First-principles data

With SevenNet-l3i5 (machine-learned potential), we obtain for hafnium germanate (space group Cmmm) a formation energy of -2.52 eV/atom.